zinc-blende SiGe, (110) slab, 5.9 Å layer with hydrogen surface passivation / DFT-PBEsol / centre-to-centre vertical distance between the film's highest and lowest atoms other than hydrogen: 3.864 Å / closest contact distance among atoms other than hydrogen: 2.383 Å
hexagonal diamond silicon, (11-20) slab, 9.6 Å layer with hydrogen surface passivation / DFT-PBEsol / centre-to-centre vertical distance between the film's highest and lowest atoms other than hydrogen: 7.610 Å / closest contact distance among atoms other than hydrogen: 2.340 Å
carbon (C) (Fd-3m), (110) slab, 6.3 Å layer with hydrogen surface passivation / DFT-r2SCAN / centre-to-centre vertical distance between the film's highest and lowest atoms other than hydrogen: 4.989 Å / closest contact distance among atoms other than hydrogen: 1.522 Å
diamond-cubic germanium, (111) slab, 16.4 Å layer with hydrogen surface passivation / DFT-PBEsol / centre-to-centre vertical distance between the film's highest and lowest atoms other than hydrogen: 13.85 Å / closest contact distance among atoms other than hydrogen: 2.450 Å